With DFT (r2SCAN), we obtain for Ti4Co2Ga5 (P2/m) a single-crystal elastic constant C46 of 3.1 GPa.
With DFT (r2SCAN), we obtain for PbCuAsS$_3$ (Pmn2$_1$, No. 31) a single-crystal elastic constant C44 of 25.6 GPa, a single-crystal elastic constant C55 of 21.1 GPa and a single-crystal elastic constant C66 of 17.2 GPa.
With r2SCAN+rVV10, we obtain for CrHfSe$_4$ (P2/m, No. 10) a single-crystal elastic constant C11 of 103 GPa, a single-crystal elastic constant C12 of 22.1 GPa, a single-crystal elastic constant C13 of 24.7 GPa, a single-crystal elastic constant C22 of 112 GPa, a single-crystal elastic constant C23 of 23.3 GPa and a single-crystal elastic constant C33 of 43.0 GPa.
Calculations on AgSO$_3$ (P2$_1$/c, No. 14) with DFT (r2SCAN) yield a single-crystal elastic constant C11 of 31.8 GPa, a single-crystal elastic constant C12 of 16.1 GPa, a single-crystal elastic constant C13 of 15.0 GPa, a single-crystal elastic constant C22 of 21.8 GPa, a single-crystal elastic constant C23 of 9.8 GPa and a single-crystal elastic constant C33 of 19.2 GPa.
Calculations on HgZn(SCN)4 (I-4) with DFT (r2SCAN) yield a single-crystal elastic constant C11 of 28.2 GPa, a single-crystal elastic constant C12 of 6.1 GPa, a single-crystal elastic constant C13 of 6.7 GPa, a single-crystal elastic constant C33 of 6.2 GPa, a single-crystal elastic constant C44 of 4.7 GPa and a single-crystal elastic constant C66 of 2.7 GPa.
With r2SCAN+U, we obtain for K$_2$Ni(NO$_3$)$_4$ (Cc, No. 9) a single-crystal elastic constant C44 of 9.4 GPa, a single-crystal elastic constant C55 of 7.6 GPa, a single-crystal elastic constant C66 of 8.3 GPa, a single-crystal elastic constant C15 of -4.8 GPa, a single-crystal elastic constant C25 of 0.8 GPa and a single-crystal elastic constant C35 of -4.9 GPa.
Calculations on La2CuN (Cmcm) with DFT (r2SCAN) yield a single-crystal elastic constant C44 of 34.0 GPa, a single-crystal elastic constant C55 of 35.9 GPa and a single-crystal elastic constant C66 of 23.3 GPa.
Calculations on V$_5$Mo$_2$ (C2/m, No. 12) with DFT (r2SCAN) yield a single-crystal elastic constant C46 of -24.7 GPa.
Calculations on Ba$_3$(BO$_3$)Br$_3$ (P-1, No. 2) with r2SCAN+rVV10 yield a single-crystal elastic constant C24 of 2.5 GPa, a single-crystal elastic constant C25 of -1.4 GPa, a single-crystal elastic constant C26 of 2.1 GPa, a single-crystal elastic constant C34 of -1.3 GPa, a single-crystal elastic constant C35 of -3.9 GPa and a single-crystal elastic constant C36 of 3.1 GPa.
Calculations on YCuSe2 (P3m1) with DFT (r2SCAN) yield a single-crystal elastic constant C11 of 122 GPa, a single-crystal elastic constant C12 of 43.4 GPa, a single-crystal elastic constant C13 of 40.3 GPa, a single-crystal elastic constant C33 of 119 GPa, a single-crystal elastic constant C44 of 23.1 GPa and a single-crystal elastic constant C14 of 7.9 GPa.
Calculations on Co$_2$O$_3$ (Pbcn, No. 60) with r2SCAN+U yield a single-crystal elastic constant C11 of 546 GPa, a single-crystal elastic constant C12 of 129 GPa, a single-crystal elastic constant C13 of 121 GPa, a single-crystal elastic constant C22 of 524 GPa, a single-crystal elastic constant C23 of 203 GPa and a single-crystal elastic constant C33 of 542 GPa.
With DFT (r2SCAN), we obtain for TaMn$_2$Fe$_5$ (I4/mmm, No. 139) (remark: elastically unstable) a single-crystal elastic constant C11 of 153 GPa, a single-crystal elastic constant C12 of 227 GPa, a single-crystal elastic constant C13 of 74.9 GPa, a single-crystal elastic constant C33 of 267 GPa, a single-crystal elastic constant C44 of 72.3 GPa and a single-crystal elastic constant C66 of 163 GPa.
With DFT (r2SCAN), we obtain for La$_3$Pd$_2$CuIn$_3$ (P-62m, No. 189) a single-crystal elastic constant C11 of 103 GPa, a single-crystal elastic constant C12 of 40.9 GPa, a single-crystal elastic constant C13 of 77.3 GPa, a single-crystal elastic constant C33 of 95.8 GPa and a single-crystal elastic constant C44 of 42.7 GPa.
With DFT (r2SCAN), we obtain for SrMg$_2$O$_3$ (Immm, No. 71) a single-crystal elastic constant C44 of 113 GPa, a single-crystal elastic constant C55 of 38.5 GPa and a single-crystal elastic constant C66 of 99.3 GPa.
Calculations on Rh$_2$SbTe$_3$ (Pm, No. 6) with DFT (r2SCAN) yield a single-crystal elastic constant C11 of 154 GPa, a single-crystal elastic constant C12 of 81.2 GPa, a single-crystal elastic constant C13 of 72.6 GPa, a single-crystal elastic constant C22 of 172 GPa, a single-crystal elastic constant C23 of 56.4 GPa and a single-crystal elastic constant C33 of 200 GPa.
With r2SCAN+rVV10, we obtain for C11H11AgN2O3S (P-1, triclinic) a single-crystal elastic constant C45 of 0.3 GPa, a single-crystal elastic constant C46 of 2.2 GPa and a single-crystal elastic constant C56 of 5.1 GPa.